DFT results

At the DFT-r2SCAN level, the (310) surface of NbO (space group Pm-3m) shows a surface energy of 2.04 J/m2.